* wurtzite LiBr: r²SCAN least principal strain coefficient in a field along the polar axis -8.0 pC/N, largest coupling of a shear thickness vibration 8.8 %, largest transverse coefficient e31,f of a clamped film 0.27 C/m², largest harvesting figure e31,f²/ε 1.6 GPa